Computed values

[r²SCAN] tetragonal CaMg₄In₅ (P4/m): density = 4.99 g/cm3, E_compound − E_competing phases = 42 meV per atom, cohesive energy Ec = 2.32 eV/atom, DOS at the Fermi level = 0.37 per eV per atom